Computed values

Q: What does r2SCAN give for an O atom (bonded to 2 Ga and 1 Zn; 3.48 Å from the defect) at interstitial H (charge +1; as a hydroxyl; nearest metals Ga at 2.4 Å, Zn at 2.5 Å, Ga at 2.7 Å, Ga at 3.4 Å and Zn at 3.5 Å) in InGaZnO4 in a low-density amorphous state at 5.24 g/cm³ (remark: not checked against measurements; a learned potential made the glass; without the cell's charged background, about 0.2 eV higher per unit of positive charge; with the core hole its sign may differ)?
A: The ΔEB(O 1s, initial state) with respect to the pristine-film O average is 0.13 eV and the initial-state ΔBE(O 1s) vs. the same atom without the defect is 0.21 eV.

Q: What does r²SCAN+rVV10 give for a surface O atom (bonded to 2 Si, and to Hf of the adsorbate; 1.5 Å below the adsorbate-free surface's top heavy atom; one of 2 alike) beside intact adsorbed HfBr4 on a-SiO2 (4.1 Si-CH3/nm²) (coverage 0.69 per nm²) (remark: one small patch, and a learned potential made the glass)?
A: The length of the shortest oxygen–silicon bond is 1.63 Å, the longest O–Si bond length is 1.66 Å and the surface–adsorbate O–Hf bond length is 2.35 Å.